compound, symmetry, method, remark, energy of formation [eV per atom]
ruthenium cobalt nickel silicide (RuCo₂NiSi₈), "Cm, monoclinic", WC, doubtful: it includes the strain energy of another functional's geometry, -0.46
gallium aluminum phosphide (Ga₂AlP₃), "P3m1, trigonal", GGA-PBEsol, -, -0.46
Hf3Si3C4Ge2, P3m1, LDA, doubtful: it includes the strain energy of another functional's geometry, 0.04
titanium molybdenum silicide (TiMoSi₄), "Amm2, orthorhombic", MS2, doubtful: it includes the strain energy of another functional's geometry, -0.18
ordered Zr₀.₅Ti₀.₅Cl₃, "P3̄1m, trigonal", r²SCAN, doubtful: it includes the strain energy of another functional's geometry, -1.98
ordered CsCdCl₁.₅I₁.₅, "P4̄m2, tetragonal", GGA-PBEsol, -, -1.44
Ir6PtNi, P-6m2, MACE-MPA-0 (machine-learned potential), -, 0.11
Pt-Cu-Ga compound PtCu₂Ga₂, "R3m, rhombohedral", PET-OMat-S (machine-learned potential), -, -0.12